Relaxed structures from a DFT study of these cases, among others:
- the reaction N(surface) + 3 HCl(g) → 3 Cl(surface) + NH3(g) on initially bare TiN(100), after replacing 1.4 N per nm² by 3 Cl each
- the reaction N(surface) + 3/2 Cl2(g) → 3 Cl(surface) + 1/2 N2(g) on initially bare TiN(100), after replacing 1.4 N per nm² by 3 Cl each
- the removal of one surface atom as TiCl(g) on initially bare TiN(100), after replacing 1.4 N per nm² by 3 Cl each
- the removal of one surface atom as Ti(g) on bare TiN(100)
- the reaction N(surface) + 3 HCl(g) → 3 Cl(surface) + NH3(g) on initially bare TiN(100), after replacing 2.8 N per nm² by 3 Cl each
- the reaction N(surface) + 3/2 Cl2(g) → 3 Cl(surface) + 1/2 N2(g) on initially bare TiN(100), after replacing 2.8 N per nm² by 3 Cl each
- the removal of one surface atom as Ti(g) on initially bare TiN(100), after replacing 2.8 N per nm² by 3 Cl each
- the removal of one surface atom as TiCl4(g) on initially bare TiN(100), after replacing 2.8 N per nm² by 3 Cl each

They can include metastable forms and reference structures, such as a clean host or a free molecule. Learned potentials proposed many of the starting structures, and made any amorphous part.

The surface at one coverage (Cl3N31Ti32), relaxed in r2SCAN+rVV10 with the first 32 atoms held:
66
Lattice="8.4487 0 0 0 8.4487 0 0 0 26" pbc="T T F"
N 0 0 2
Ti 2.112 0 2
N 4.224 0 2
Ti 6.337 0 2
Ti 0 2.112 2
N 2.112 2.112 2
Ti 4.224 2.112 2
N 6.337 2.112 2
N 0 4.224 2
Ti 2.112 4.224 2
N 4.224 4.224 2
Ti 6.337 4.224 2
Ti 0 6.337 2
N 2.112 6.337 2
Ti 4.224 6.337 2
N 6.337 6.337 2
Ti 0 0 4.112
N 2.112 0 4.112
Ti 4.224 0 4.112
N 6.337 0 4.112
N 0 2.112 4.112
Ti 2.112 2.112 4.112
N 4.224 2.112 4.112
Ti 6.337 2.112 4.112
Ti 0 4.224 4.112
N 2.112 4.224 4.112
Ti 4.224 4.224 4.112
N 6.337 4.224 4.112
N 0 6.337 4.112
Ti 2.112 6.337 4.112
N 4.224 6.337 4.112
Ti 6.337 6.337 4.112
Ti 6.337 4.224 6.125
N 0.003 0 6.24
Ti 2.112 0 6.192
N 4.222 0 6.241
Ti 6.337 0 6.198
Ti 0.026 2.129 6.22
Ti 4.198 2.13 6.222
Ti 2.112 4.224 6.192
Ti 0.026 6.319 6.22
Ti 4.198 6.319 6.222
N 2.112 2.109 6.267
N 6.336 2.116 6.257
N 4.23 4.224 6.255
N 8.443 4.224 6.255
N 2.112 6.34 6.267
N 6.336 6.333 6.257
Ti 0.026 0 8.228
Ti 4.199 0 8.23
N 2.112 0 8.303
Ti 6.337 2.003 8.263
N 4.251 2.126 8.345
N 8.421 2.126 8.34
Ti 0.117 4.224 8.268
N 2.112 4.224 8.289
Ti 4.108 4.224 8.27
N 4.251 6.323 8.346
N 8.421 6.322 8.34
Ti 6.337 6.445 8.263
N 6.337 0 8.358
Ti 2.112 2.067 8.488
Ti 2.112 6.382 8.488
Cl 6.337 4.224 9.828
Cl 2.091 2.103 10.772
Cl 2.088 6.346 10.772

The surface at one coverage (Cl6N30Ti32), relaxed in r2SCAN+rVV10 with the first 32 atoms held:
68
Lattice="8.4487 0 0 0 8.4487 0 0 0 26" pbc="T T F"
N 0 0 2
Ti 2.112 0 2
N 4.224 0 2
Ti 6.337 0 2
Ti 0 2.112 2
N 2.112 2.112 2
Ti 4.224 2.112 2
N 6.337 2.112 2
N 0 4.224 2
Ti 2.112 4.224 2
N 4.224 4.224 2
Ti 6.337 4.224 2
Ti 0 6.337 2
N 2.112 6.337 2
Ti 4.224 6.337 2
N 6.337 6.337 2
Ti 0 0 4.112
N 2.112 0 4.112
Ti 4.224 0 4.112
N 6.337 0 4.112
N 0 2.112 4.112
Ti 2.112 2.112 4.112
N 4.224 2.112 4.112
Ti 6.337 2.112 4.112
Ti 0 4.224 4.112
N 2.112 4.224 4.112
Ti 4.224 4.224 4.112
N 6.337 4.224 4.112
N 0 6.337 4.112
Ti 2.112 6.337 4.112
N 4.224 6.337 4.112
Ti 6.337 6.337 4.112
Ti 8.447 2.159 6.113
Ti 6.413 4.241 6.13
N 0.006 0.011 6.215
Ti 4.225 2.158 6.203
N 8.445 4.215 6.191
Ti 2.121 8.426 6.182
N 4.221 8.438 6.248
Ti 6.33 8.44 6.205
N 2.103 2.117 6.255
N 6.341 2.124 6.263
Ti 2.036 4.24 6.258
N 4.245 4.236 6.293
N 2.115 6.332 6.261
N 6.336 6.333 6.283
Ti 8.442 6.284 6.269
Ti 4.232 6.3 6.438
Ti 0.077 0.032 8.228
N 2.086 0.011 8.274
N 6.343 0.041 8.343
Ti 6.215 1.94 8.258
Ti 2.177 2.12 8.271
N 4.209 2.107 8.285
N 2.191 4.184 8.287
N 8.44 6.545 8.255
Ti 4.151 0.005 8.354
Ti 4.077 4.207 8.407
Ti 2.023 6.331 8.366
Ti 6.42 6.573 8.387
N 4.229 6.316 8.484
Cl 6.756 4.165 8.818
Cl 0.157 1.805 9.899
Ti 4.154 6.389 10.452
Cl 4.078 0.287 10.82
Cl 1.815 6.331 10.825
Cl 4.176 4.05 10.883
Cl 6.478 6.543 10.907

The surface at one coverage (Cl12N28Ti32), relaxed in r2SCAN+rVV10 with the first 32 atoms held:
72
Lattice="8.4487 0 0 0 8.4487 0 0 0 26" pbc="T T F"
N 0 0 2
Ti 2.112 0 2
N 4.224 0 2
Ti 6.337 0 2
Ti 0 2.112 2
N 2.112 2.112 2
Ti 4.224 2.112 2
N 6.337 2.112 2
N 0 4.224 2
Ti 2.112 4.224 2
N 4.224 4.224 2
Ti 6.337 4.224 2
Ti 0 6.337 2
N 2.112 6.337 2
Ti 4.224 6.337 2
N 6.337 6.337 2
Ti 0 0 4.112
N 2.112 0 4.112
Ti 4.224 0 4.112
N 6.337 0 4.112
N 0 2.112 4.112
Ti 2.112 2.112 4.112
N 4.224 2.112 4.112
Ti 6.337 2.112 4.112
Ti 0 4.224 4.112
N 2.112 4.224 4.112
Ti 4.224 4.224 4.112
N 6.337 4.224 4.112
N 0 6.337 4.112
Ti 2.112 6.337 4.112
N 4.224 6.337 4.112
Ti 6.337 6.337 4.112
Ti 4.17 6.352 6.125
Ti 6.316 0.015 6.219
Ti 0.086 2.099 6.152
N 2.118 2.113 6.203
Ti 2.126 4.249 6.163
N 4.221 4.223 6.247
Ti 6.339 4.209 6.181
N 2.108 6.334 6.155
N 6.302 6.341 6.22
Ti 0.039 6.354 6.214
Ti 2.111 8.425 6.164
N 0.001 0.008 6.305
Ti 4.162 2.102 6.345
N 6.363 2.109 6.256
N 0.017 4.221 6.276
N 4.202 8.447 6.29
N 6.377 4.204 8.248
N 8.197 6.335 8.246
Ti 4.424 4.152 8.266
Ti 8.274 4.464 8.311
Ti 6.209 6.304 8.293
Ti 4.359 0.19 8.383
Ti 6.353 2.125 8.362
Ti 8.206 8.201 8.403
N 6.281 8.431 8.36
N 4.263 2.17 8.461
Cl 2.19 4.665 8.731
Cl 2.151 7.919 8.686
Cl 0.376 2.11 8.82
Cl 4.854 5.54 10.229
Ti 4.238 2.25 10.475
Cl 4.21 0.025 10.856
Cl 6.418 2.395 10.938
Cl 8.337 4.82 10.907
Cl 8.16 8.062 10.859
Cl 2.652 3.038 11.779
Ti 8.342 6.303 12.699
Cl 1.753 7.275 13.301
Cl 6.531 7.227 13.513
Cl 8.421 4.586 14.071

The surface at one coverage (Cl12N28Ti32, net moment 1.5 μB), relaxed in r2SCAN+rVV10 with the first 32 atoms held:
72
Lattice="8.4487 0 0 0 8.4487 0 0 0 26" pbc="T T F"
N 0 0 2
Ti 2.112 0 2
N 4.224 0 2
Ti 6.337 0 2
Ti 0 2.112 2
N 2.112 2.112 2
Ti 4.224 2.112 2
N 6.337 2.112 2
N 0 4.224 2
Ti 2.112 4.224 2
N 4.224 4.224 2
Ti 6.337 4.224 2
Ti 0 6.337 2
N 2.112 6.337 2
Ti 4.224 6.337 2
N 6.337 6.337 2
Ti 0 0 4.112
N 2.112 0 4.112
Ti 4.224 0 4.112
N 6.337 0 4.112
N 0 2.112 4.112
Ti 2.112 2.112 4.112
N 4.224 2.112 4.112
Ti 6.337 2.112 4.112
Ti 0 4.224 4.112
N 2.112 4.224 4.112
Ti 4.224 4.224 4.112
N 6.337 4.224 4.112
N 0 6.337 4.112
Ti 2.112 6.337 4.112
N 4.224 6.337 4.112
Ti 6.337 6.337 4.112
Ti 4.218 2.227 6.131
Ti 0.013 6.273 6.137
N 4.222 0.037 6.246
Ti 6.327 0.016 6.192
Ti 0.009 2.164 6.214
Ti 2.077 4.22 6.168
N 4.223 4.231 6.204
Ti 6.368 4.229 6.162
N 8.443 4.221 6.176
Ti 4.212 6.233 6.223
N 0.003 8.416 6.207
Ti 2.12 8.432 6.244
N 2.119 2.113 6.301
N 6.334 2.134 6.288
N 2.112 6.311 6.299
N 6.337 6.33 6.269
Ti 8.431 8.339 8.249
Ti 4.223 0.011 8.285
N 6.309 0.03 8.264
N 0.014 1.865 8.257
N 4.258 6.485 8.267
Ti 6.203 6.538 8.285
Ti 1.893 1.861 8.373
Ti 6.587 1.928 8.357
Ti 2.346 6.458 8.395
N 2.098 8.372 8.4
Cl 1.601 4.254 8.736
Cl 4.225 2.477 8.804
Cl 6.729 4.325 8.827
Cl 7.749 7.029 10.221
Cl 6.934 1.907 10.859
Cl 2.224 6.208 10.946
Cl 4.495 8.347 10.895
Cl 1.851 1.8 10.965
Ti 2.357 8.224 12.147
Ti 6.556 0.02 12.321
Cl 6.193 6.381 12.968
Cl 0.238 0.155 13.278
Cl 5.641 1.3 13.853
Cl 3.145 7.502 14.057
